DFT results

Within r2SCAN+rVV10, BiZn2RhO5 in Pmc21 is found to have an average volume per atom of 12.6 Å3/atom. Cs2GeSi in C2/c was studied in HSE06, where its calculated band gap E_g equals 1.99 eV. Ir3BSb in P21/m was studied in r2SCAN+rVV10, where its average volume per atom equals 15.3 Å3/atom. ScSbF6 in Pna21 was studied in r²SCAN, where its E_f equals -3.35 eV per atom. Within r²SCAN, CaSn2Se4F2 in P-3m1 is found to have a ρ_calc of 5.06 g/cm^3, an E_hull (compound itself excluded from the hull) of 9 meV per atom and an energy of cohesion of 3.96 eV per atom. The (11-20) surface of Hf6MnBi2 in P-62m was studied in r²SCAN, where its specific surface energy equals 1.45 J m-2. Mn4IrTe5 in P63/mmc was studied in r²SCAN (remark: the magnetic order is undecided), where its magnetic moment equals 0.00 Bohr magnetons per atom. BiAuHfTe4 in P2/m was studied in r2SCAN+rVV10, where its E_f equals -0.38 eV per atom. Within r²SCAN, CuTi2Te4 in Fd-3m is found to have a ρ_calc of 6.06 g/cm^3, an E_hull (compound itself excluded from the hull) of 34 meV per atom, an energy of cohesion of 3.87 eV per atom and a density of states at the Fermi energy of 0.52 per eV per atom. Cs4TeS5 in P21/m was studied in HSE06, where its calculated direct gap E_g^dir equals 2.40 eV and its calculated E_g^SOC equals 2.36 eV. V2P4S13 in P-1 was studied in r2SCAN+rVV10, where its magnetic moment equals 0.00 Bohr magnetons per atom. Within r²SCAN, PtGaAlO5 in P2/m is found to have a ρ_calc of 7.16 g/cm^3, an E_hull (compound itself excluded from the hull) of 24 meV per atom and an energy of cohesion of 5.19 eV per atom. Li9ZnFe10Se12S8 in I-4 was studied in r2SCAN+U+rVV10, where its shear modulus equals 15 GPa and its modulus of elasticity in tension equals 39 GPa. Within r²SCAN, PdZrO3 in C2 is found to have a calculated direct gap E_g^dir of 0.17 eV. Within r2SCAN+U, CsFeO2 in Cmce is found to have a shear modulus of 10 GPa and a modulus of elasticity in tension of 28 GPa. The (0001) surface of Cd3Sb2S in P-6m2 was studied in r2SCAN+rVV10, where its specific surface energy equals 0.32 J m-2. Within r²SCAN, FePd2Al4 in R-3m is found to have an E_f of -0.61 eV per atom. BaWC2 in P1 was studied in r2SCAN+rVV10, where its average volume per atom equals 19.6 Å3/atom. Cs4CuSb3 in P21 was studied in HSE06, where its calculated direct gap E_g^dir equals 1.00 eV and its calculated E_g^SOC equals 0.92 eV. GeSb2Se5 in P21/m was studied in r2SCAN+rVV10, where its average volume per atom equals 28.3 Å3/atom. TcTe2O6(100) in I4cm was studied in r²SCAN, where its specific surface energy equals 0.88 J m-2. CaFe3O4 in I-42m was studied in r²SCAN, where its ρ_calc equals 4.79 g/cm^3, its E_hull (compound itself excluded from the hull) equals 159 meV per atom and its energy of cohesion equals 5.17 eV per atom. RbN2 in Immm was studied in r²SCAN, where its E_f equals -0.20 eV per atom. SrSnGe3 in R-3m was studied in r2SCAN+rVV10, where its bulk modulus B_0 equals 53 GPa.